Crystal & Space group & Functional & Shear modulus (Hill average) [GPa] & Young's modulus (Hill average) [GPa] & Elastic constant C11 [GPa] & Elastic constant C12 [GPa] & Elastic constant C13 [GPa] & Elastic constant C33 [GPa] \\
\hline
Sr$_2$Co$_3$Sb$_4$ & P-4m2 & PET-OMat-S (machine-learned potential) & 34.54 & 87.18 & 121.1 & 36.39 & 39.44 & 83.57 \\
Ni$_{12}$In$_3$Sn & P4/mmm & SevenNet-l3i5 (machine-learned potential) & 55.20 & 148.2 & 204.3 & 132.5 & 133.5 & 204.6 \\